| compound | space group | method | formation energy per atom [eV per atom] | observed |
|---|---|---|---|---|
| La2RuIrO7 | Imma | SCAN | -2.33 | - |
| PtPdNd<sub>2</sub>O<sub>5</sub> | P4<sub>2</sub>/m | DFT-r2SCAN | -2.34 | - |
| ScW2C3 | P63/mmc | DFT-r2SCAN | -0.25 | - |
| SrGeB<sub>2</sub>O<sub>6</sub> | R-3 | DFT-r2SCAN | -2.59 | - |
| molybdic oxide | Ama2 | r²SCAN+rVV10 | -2.01 | MoO3 (orthorhombic MoO3 type, Pnma): formation enthalpy -180.3 kcal/mol (298 K) |
| Mo<sub>3</sub>O<sub>4</sub> | P6<sub>3</sub>/m | DFT-r2SCAN | -1.53 | - |
| LuScBr4Cl2 | C2/m | r²SCAN+rVV10 | -2.16 | - |
| ZrN | P63/mmc | DFT-r2SCAN | -1.96 | ZrN (Fm-3m): formation enthalpy -87 kcal/mol, or -1.89 eV/atom (298 K) |
| PbZrMoO6 | R3m | DFT-r2SCAN | -2.40 | - |
| IrFeMnSi | P4/nmm | DFT-r2SCAN | -0.40 | - |
| NbNaSiO<sub>5</sub> | P2<sub>1</sub>/c | r²SCAN+rVV10 | -2.90 | - |
| AgCs<sub>3</sub> | P6<sub>3</sub>/mcm | DFT-r2SCAN | 0.07 | - |
| Li<sub>2</sub>RbI<sub>2</sub>Br | Imm2 | r²SCAN+rVV10 | -1.58 | - |
| Ga<sub>4</sub>Pd<sub>5</sub>O<sub>16</sub> | C2/m | DFT-r2SCAN | -1.08 | - |
| GeSiSe<sub>3</sub> | Imma | DFT-r2SCAN | -0.04 | - |
| SrSb<sub>2</sub> | P2<sub>1</sub>/m | vdW-DF-cx | -0.73 | - |
| WScMgLiN<sub>4</sub> | Pc | DFT-r2SCAN | -1.20 | - |
| Ti<sub>2</sub>ScN<sub>3</sub> | P6<sub>3</sub>/mmc | DFT-r2SCAN | -1.95 | - |
| Pb<sub>2</sub>SeS | R-3m | r²SCAN+rVV10 | -0.67 | - |
| NiMn(BO3)2 | R-3, #148 | r²SCAN+U | -2.15 | - |
| NaHg5 | P6/mmm | DFT-r2SCAN | -0.15 | - |
| TiOBrF | Cmcm | r²SCAN+rVV10 | -2.84 | - |
| SrNaCl<sub>4</sub> | I4<sub>1</sub>/amd | DFT-r2SCAN | -1.99 | - |
| NH<sub>4</sub>Ga<sub>3</sub>F<sub>9</sub> | P6<sub>3</sub>mc | DFT-r2SCAN | -2.08 | - |
| InGeSe | P-3m1 | HSE06+D3 | -0.39 | - |
| Pd<sub>2</sub>Ba<sub>3</sub>S | Cmmm | DFT-PBEsol | -1.01 | - |
| Hf<sub>15</sub>SrO<sub>31</sub> | P1 | DFT-r2SCAN | -3.72 | - |
| MoBO3 | P6_3/mmc, #194 | DFT-HSE06 | -2.00 | - |
| Al<sub>3</sub>Ca<sub>2</sub>O<sub>6</sub> | P6<sub>3</sub>mc | DFT-HSE06 | -2.95 | - |
| BiIn<sub>2</sub>K<sub>2</sub>Sb | P4/nmm | DFT-PBEsol | -0.30 | - |
| Se<sub>6</sub>S<sub>2</sub> | Fddd | DFT-r2SCAN | 0.01 | - |
| GaInCs<sub>2</sub>Te<sub>4</sub> | C2/c | r²SCAN+rVV10 | -0.91 | - |